Simulation summary

According to DFT-r2SCAN, HfRhPtAl (I-4m2) has a reflectance at a wavelength of 450 nm of 52 %, a reflectance at a wavelength of 550 nm of 56 %, a reflectance at a wavelength of 633 nm of 53 % and a reflectance at a wavelength of 650 nm of 53 %. According to DFT-r2SCAN, HfIn2 (Cmmm) has a reflectance at a wavelength of 450 nm of 58 %, a reflectance at a wavelength of 550 nm of 58 %, a reflectance at a wavelength of 633 nm of 57 % and a reflectance at a wavelength of 650 nm of 56 %. At the DFT-r2SCAN level, Sc5AuGa2 (I4/mcm) shows a reflectance at a wavelength of 450 nm of 37 %, a reflectance at a wavelength of 550 nm of 44 %, a reflectance at a wavelength of 633 nm of 56 % and a reflectance at a wavelength of 650 nm of 57 %. At the DFT-r2SCAN level, CaCu4Al8 (#139) shows a reflectance at a wavelength of 450 nm of 72 %, a reflectance at a wavelength of 550 nm of 67 %, a reflectance at a wavelength of 633 nm of 66 % and a reflectance at a wavelength of 650 nm of 66 %. According to DFT-r2SCAN, La6Mg5Sb (#65) has a reflectance at a wavelength of 450 nm of 50 %, a reflectance at a wavelength of 550 nm of 59 %, a reflectance at a wavelength of 633 nm of 62 % and a reflectance at a wavelength of 650 nm of 62 %. According to DFT-r2SCAN, Zr4Rh (Cc) has a reflectance at a wavelength of 450 nm of 55 %, a reflectance at a wavelength of 550 nm of 60 %, a reflectance at a wavelength of 633 nm of 63 % and a reflectance at a wavelength of 650 nm of 63 %. At the DFT-r2SCAN level, YPt4Ge12 (#204) shows a reflectance at a wavelength of 450 nm of 56 %, a reflectance at a wavelength of 550 nm of 48 %, a reflectance at a wavelength of 633 nm of 48 % and a reflectance at a wavelength of 650 nm of 49 %. At the DFT-r2SCAN level, Hf2PN (#194) shows a reflectance at a wavelength of 450 nm of 51 %, a reflectance at a wavelength of 550 nm of 53 %, a reflectance at a wavelength of 633 nm of 55 % and a reflectance at a wavelength of 650 nm of 55 %. According to DFT-r2SCAN, Y2RhIrGa (#44) has a reflectance at a wavelength of 450 nm of 45 %, a reflectance at a wavelength of 550 nm of 42 %, a reflectance at a wavelength of 633 nm of 50 % and a reflectance at a wavelength of 650 nm of 51 %. According to DFT-r2SCAN, ScHfNiCu (#216) has a reflectance at a wavelength of 450 nm of 42 %, a reflectance at a wavelength of 550 nm of 36 %, a reflectance at a wavelength of 633 nm of 39 % and a reflectance at a wavelength of 650 nm of 40 %. At the r²SCAN+rVV10 level, Ti2SbS6 (#12) shows a reflectance at a wavelength of 450 nm of 26 %, a reflectance at a wavelength of 550 nm of 28 %, a reflectance at a wavelength of 633 nm of 33 % and a reflectance at a wavelength of 650 nm of 34 %. At the DFT-r2SCAN level, Ti4CoGe (#124) shows a reflectance at a wavelength of 450 nm of 51 %, a reflectance at a wavelength of 550 nm of 50 %, a reflectance at a wavelength of 633 nm of 51 % and a reflectance at a wavelength of 650 nm of 52 %. According to DFT-r2SCAN, Ca2PtGa6 (#164) has a reflectance at a wavelength of 450 nm of 59 %, a reflectance at a wavelength of 550 nm of 63 %, a reflectance at a wavelength of 633 nm of 69 % and a reflectance at a wavelength of 650 nm of 70 %. At the DFT-r2SCAN level, ScRh2Si3 (#139) shows a reflectance at a wavelength of 450 nm of 44 %, a reflectance at a wavelength of 550 nm of 41 %, a reflectance at a wavelength of 633 nm of 51 % and a reflectance at a wavelength of 650 nm of 52 %. According to DFT-r2SCAN, Ag6Zn12Al (R-3) has a reflectance at a wavelength of 450 nm of 75 %, a reflectance at a wavelength of 550 nm of 76 %, a reflectance at a wavelength of 633 nm of 77 % and a reflectance at a wavelength of 650 nm of 77 %. According to DFT-r2SCAN, Sr5In4Ga (#123) has a reflectance at a wavelength of 450 nm of 62 %, a reflectance at a wavelength of 550 nm of 51 %, a reflectance at a wavelength of 633 nm of 67 % and a reflectance at a wavelength of 650 nm of 68 %.